Simulation summary

formula, symmetry, case, functional, remark, result
gas-phase dissociative electron attachment e⁻ + InMe(vinyl) → InMe + C2H3⁻, -, -, PBE0-D3(BJ)//ωB97X-D3(BJ), not checked against measurements, reaction threshold energy from thermochemistry at 0 K 0.92 eV
mono-Cl-terminated Si(100)-(2×1) (one Cl bonded to each dimer atom), -, "etch step Cl2(g) → Cl (held as an anion, near the surface but with no covalent bond to it) + Cl (on the site's own Si and its neighbour Si), with the surface's Si-Si (the named bond) parted (the first reaction of Cl2 near the Si-Si dimer bond of (*Ge)(*Si)(*SiCl)SiCl; Ge in place of one of the site's Si neighbours), 1.18 nm² cell", transition-state theory on RPBE//r2SCAN+rVV10, r2SCAN+rVV10 missed its lab check on barriers; another bond may react more easily, log10 of the rate per empty site in s⁻¹ for gas-phase reactant at 1 Torr crossing the barrier at 25 °C -19.8; log10 of the rate per empty site in s⁻¹ for gas-phase reactant at 1 Torr crossing the barrier at 250 °C -10.2; log10 of the rate per empty site in s⁻¹ for gas-phase reactant at 1 Torr crossing the barrier at 600 °C -5.0
the gas-phase dissociation CHI → CH + I, -, -, r2SCAN-D4//ωB97X-D3(BJ), not checked against measurements; a ground state's spin is unsure, D_0 2.84 eV
the gas-phase dissociative ionization e⁻ + ZnMe2(NCMe) → ZnMe2⁺ + MeCN + 2 e⁻, -, NCMe: acetonitrile, B2GP-PLYP-D3(BJ)//ωB97X-D3(BJ), not checked against measurements, reaction threshold energy from thermochemistry at 0 K 9.08 eV
gaseous AlMe2(iPr)⁻, -, "doublet, anion of: isopropyldimethylaluminium", ωB97X-D3(BJ), the ion is at best metastable, shortest distance from the central aluminum atom to a ligand carbon atom 2.015 Å; longest Al–C distance from the central atom to a ligand 2.025 Å; min ∠C-Al-C 109 deg; maximum C-Al-C angle 111 deg
Ru(0001) with 1 ML of H in fcc sites, -, "C atom (in C9H24NO3Si, which has no bond to the surface; bonded to 2 H, O and C; 4.1 Å above the adsorbate-free surface's top heavy atom; one of 2 alike) of reacted (3-aminopropyl)triethoxysilane (turned into C9H24NO3Si (with H from the slab, with no bond to the surface)), coverage 0.63 per nm²", r2SCAN ΔSCF on r2SCAN+rVV10 geometries, not checked against measurements; other products may be lower; the hole is probably overscreened in this small cell, "core-level C 1s binding-energy shift (relative to C bonded to 2 H, O and C in gaseous APTES, after adding the adsorbate-free surface's work function) 0.43 eV; final-state (screening) part of the C 1s shift (relative to C bonded to 2 H, O and C in gaseous APTES, after adding the adsorbate-free surface's work function) -1.36 eV"
α-AlF3(11-20), -, "reaction AlCl3* → Al vacancy + AlCl3(g) at a top Al atom (originally bonded to 5 F), 1.39 nm² cell", RPBE//r2SCAN+rVV10, not checked against measurements; a state may be metastable, energy change on desorption of the etch product 0.39 eV
an O vacancy in amorphous In-Ga oxide (In:Ga = 2:1), -, 180-atom sample no. 4, r2SCAN + transition-state theory, a learned potential made the glass; not checked against measurements, "activation energy for defect diffusion (charge +2, 100–400 °C) 1.46 eV; log10 of the diffusion pre-exponential factor D0 in cm²/s, charge state +2, 100 to 400 °C -1.1"
"Ir(111)-(2×2)-O (θ = 1/4, fcc sites)", -, "C atom (bonded to 3 H and Si; C-Si 1.86 Å; one of 5 alike) of intact adsorbed SiMe3(NHSiMe3), coverage 0.98 per nm²", r2SCAN+rVV10, -, minimum C–H bond length 1.09 Å; max. C-H bond distance 1.10 Å; height h above the top non-H atom of the adsorbate-free slab 2.9 Å
CHCHC adsorbed on Rh(111) precovered with 2.0 CN per nm², -, 1.01 nm² cell, rev-vdW-DF2, -, adsorbate net charge from Bader charge analysis -0.42 e; change in work function due to adsorption -0.43 eV; upper end of the adsorbate's harmonic vibrational spectrum 3026 cm⁻¹
unsupported (001) nanosheet comprising 2 cationic layers of orthorhombic Pca21-Hf0.5Zr0.5O2, -, "polar axis c, Hf and Zr in alternate planes, with 2 H2O taken up on each face and 1 × (H⁺ taken off on the positive face and H⁺ added on the negative face) per 26 Å² cell", r2SCAN+rVV10, not checked against measurements, percentage change from bulk in the separation of cation layers 1 and 2 (labelled from the positively polarised face) -0.7 %
gaseous [In(OtBu)3]2, -, -, PBE0-D3(BJ), -, total dipole moment 1.32 D; E_HOMO -7.10 eV; calculated HOMO-LUMO energy gap 5.94 eV; ZPE correction to the electronic energy 1980.1 kJ mol⁻¹; S°(298 K) 1051 J/(mol K); ω of the strongest IR band (harmonic) 1223 cm⁻¹
OH⁻ formation via Pt atom loss upon electron attachment to gas-phase Pt(OH), -, -, CCSD(T)//ωB97X-D3(BJ), not checked against measurements; a ground state's spin is unsure, reaction threshold energy from thermochemistry at 0 K 1.29 eV
a-In–Ga–Zn–O with cation ratio In:Ga:Zn = 3:1:2, -, "O atom (bonded to 3 In; 3.53 Å from the defect) at an O vacancy (charge 0; the missing O was bonded to 1 In, 1 Ga and 2 Zn; nearest metals Ga at 1.8 Å, Zn at 1.9 Å, Zn at 2.4 Å, In at 2.5 Å and In at 3.4 Å)", r²SCAN, such values missed their lab check; a learned potential made the glass, ¹⁷O quadrupolar coupling constant C_Q 4.61 MHz; electric field gradient asymmetry parameter 0.48
"indium gallium oxide (amorphous, 1 In per 2 Ga)", -, "O atom (bonded to 2 In and 1 Ga; 3.60 Å from the defect) at an O vacancy (charge 0; the missing O was bonded to 2 In and 2 Ga; nearest metals Ga at 1.5 Å, In at 1.9 Å, In at 2.3 Å, Ga at 2.5 Å and Ga at 3.4 Å)", HSE06 on r2SCAN geometries, such values missed their lab check; a learned potential made the glass, ¹⁷O quadrupolar coupling constant C_Q 4.16 MHz
β-Si3N4, P63/m, "interstitial N, charge -2, spin 1/2, about C1 symmetry, nucleus: N with 3 Si at 1.70 to 1.83 Å, 2.3 Å from the atom with the most spin", r2SCAN on HSE06 geometries, this charge is never the stable one; in a test radical the isotropic part was over 25% off the all-electron value, ¹⁴N isotropic hyperfine coupling constant 8.58 MHz; b(¹⁴N) in A∥ = a + 2b 5.42 MHz
gaseous W(O)H2, -, name: dihydridooxotungsten, B2GP-PLYP-D3(BJ)//ωB97X-D3(BJ), not checked against measurements, first vertical ionization energy 9.43 eV; adiabatic IP 8.23 eV; EA_vert 1.23 eV
gaseous V(NEtMe)3, -, name: tris(ethylmethylamido)vanadium, ωB97M-V//ωB97X-D3(BJ), spin-contaminated, cation relaxation energy (E_rearranged − E_neutral geometry) -0.78 eV
TiN(100) (clean surface), -, "bis(ethylbenzene)molybdenum adsorbed on a full inhibitor layer of pyridine (bound by pyridine → C5H4N* + ½ H2; 4.5 per nm²), 1.78 nm² cell", transition-state theory on r2SCAN+rVV10, not checked against measurements; a structure isn't fully relaxed; its electronic state is in doubt; with estimated vibrations, "Arrhenius activation energy for molecular desorption (250 °C) 0.59 eV; log10 of the pre-exponential for desorption of the adsorbed molecule without reaction, in s⁻¹, at 250 °C 18.4; log10 of the rate constant for non-dissociative desorption in s⁻¹ at 150 °C 11.4; log10 of the rate constant for non-dissociative desorption in s⁻¹ at 250 °C 12.8"
elementary step AlH3* → AlH2* + H* at the Al/Co-terminated (110) surface of CoAl, -, -, RPBE//rev-vdW-DF2, -, transition-state energy relative to the adsorbed reactant 0.01 eV; apparent activation energy relative to the gas-phase reactant -3.10 eV
SiGe (F-43m) with Al on 1.56% of the Ge sites (3.7×10²⁰ cm⁻³), -, "ordered alloy, periodic array of neutral dopants, at the undoped r2SCAN lattice, no spin-orbit coupling", TASK on r2SCAN geometries, the same calculation in HSE06 missed its lab check, calculated dopant-induced band-gap change ΔEg between host-derived band edges -0.041 eV
bare Cu(111), -, "reaction Hf(NMe2)4 → Hf(NMe2)3* + NMe2* (Hf(NMe2)4 = tetrakis(dimethylamido)hafnium) at a full inhibitor layer of ethanol (bound by EtOH → C2H5O* + ½ H2; 4.7 per nm²), 1.48 nm² cell, gas at 10 Pa", transition-state theory on optB88-vdW//r2SCAN+rVV10, "not checked against measurements; a product has no bond to the surface, and might desorb; from a constrained structure, not a true saddle; includes a rearrangement of the surface; the inhibitors move aside, over an unknown barrier; the product can fall back, so it assumes a further step that takes 1 s; with estimated vibrations", "log10 of the net rate per site in s⁻¹ at 150 °C, ignoring competing reactions -10.8; log10 of the net rate per site in s⁻¹ at 250 °C, ignoring competing reactions -9.8; log10 of the net rate per site in s⁻¹ at 350 °C, ignoring competing reactions -10.6"
tungsten carbide W2C, P-31m, diffusion of interstitial hydrogen, r²SCAN, not checked against measurements; reaching this path from the most stable site may cost more, classical energy barrier to three-dimensional migration (no ZPE) 0.96 eV; zero-point-corrected energy barrier to three-dimensional migration 1.06 eV
(0001)-oriented wurtzite AlN between short-circuited (110)-oriented CoSi2 electrodes, -, "8 cation planes thick, fluorite-type CoSi2 strained to fit the film, abrupt single-domain model", r2SCAN+rVV10, not checked against measurements, electric field in the film perpendicular to the interfaces (positive in the polarisation direction) 6.6 MV/cm
"Ta(NMe2)5 adsorbed on AlN(0001), with NH2 on three in four of the top Al atoms and NH3 on the rest", -, "coverage 1.00 per nm², intact", r2SCAN+rVV10, the slab has an unscreened polarization field, "shortest intermolecular-type (nonbonded) H···H distance, adsorbed species to surface 2.19 Å; maximum change in Ta–N bond length upon adsorption 0.019 Å; maximum change in C–N bond length upon adsorption 0.011 Å"
low-density a-InGaZnO4 (ρ = 5.24 g/cm³), -, "Zn atom (bonded to 4 O; 3.96 Å from the defect) at an O vacancy holding two H (charge +2; as one H on metal and a hydroxyl; the missing O was bonded to 2 In and 2 Zn; nearest metals Zn at 1.9 Å, Zn at 2.0 Å, In at 2.3 Å, In at 2.7 Å and Ga at 3.5 Å)", LAK on r2SCAN geometries, such values missed their lab check; a learned potential made the glass, ⁶⁷Zn quadrupolar coupling constant C_Q 28.9 MHz
gas-phase reaction IrCp(CO)(NMe3) → IrCp(CO) + NMe3, -, -, a collision-limit estimate on PBE0-D3(BJ), not checked against measurements; a ground state's spin is unsure, log10 of an upper bound on the high-pressure rate constant in s⁻¹ at 200 °C 2.6; log10 of an upper bound on the high-pressure rate constant in s⁻¹ at 300 °C 5.6; log10 of an upper bound on the high-pressure rate constant in s⁻¹ at 400 °C 7.6
"In2O3:Ti (Ia-3, [Ti] = 9.5×10²⁰ cm⁻³, 3.12% of In sites)", -, "periodic array of neutral dopants, site beside 6 O, at the undoped r2SCAN lattice, site symmetry 2, no spin-orbit coupling", LAK on r2SCAN geometries, "not checked against measurements; another form is close in energy, and other methods may prefer it", Fermi level relative to the conduction band minimum of the undoped host at the same electron concentration with a jellium background 1.174 eV
tantalum substituted on the hafnium site at the 180° domain wall on (100) in ferroelectric Pca2_1 Hf0.5Zr0.5O2, -, "with the tetragonal pattern reversed and the polar layers in register, cations ordered in planes that alternate along c, charge +1, defect at (0, 0, 0) of the non-polar parent's cell, one defect per 51 Å² of wall", LDA on r2SCAN+rVV10 geometries, "not checked against measurements; uncorrected for its images' field, which can attract the wall", Eb to the domain wall (positive if attractive) 0.077 eV; abs(ΔE) between the two domains 0.003 eV
cobalt silicide CoSi2, Fm-3m, "freestanding (111) thin film (t = 0.61 nm), 6 atomic layers, both faces Si-terminated and cut 0.77 Å above the next Co layer, with 8.2 F atoms/nm² adsorbed in an ordered layer on the top face, 300 K, current along [10-1]", r²SCAN, not checked against measurements, ballistic-limit G/W 4.16 G₀/nm; Sharvin conductance per unit area 0.526 ×10¹⁵ S/m²; ratio of ballistic conductance per cross-sectional area to that of the bulk 0.658; σ/σ_bulk (same constant τ) 0.634; ballistic conductance ratio G/G_clean (same crystallographic direction) 0.495
amorphous Al2O3 surface with an OH density of 7.2 nm⁻², -, "reaction O-H* + PH3 → O-PH2* + H2, 1.11 nm² cell, gas at 10 Pa", transition-state theory on rev-vdW-DF2//r2SCAN+rVV10, this method missed its lab check on sticking probabilities; one patch of a glass that a learned potential made; other bonds change too; the slab has a lower form, "lg(k_rev/s⁻¹), T = 250 °C -9.2; log10 γ (γ = reaction probability per collision) at 250 °C -22.0"
3C-SiC, F-43m, "Zn on Si's site, charge -2, no free-carrier scattering", PBEsol (partly with r2SCAN force constants) + T-matrix and Boltzmann transport, the same calculation in r2SCAN missed its lab check on dopants that give free carriers; the defect's scattering is probably a little low; may not be converged in the phonon mesh, critical defect concentration for a 10% drop in κL at room temperature 2.9e+18 cm^-3; critical defect concentration for a 50% drop in κL at room temperature 7.6e+19 cm^-3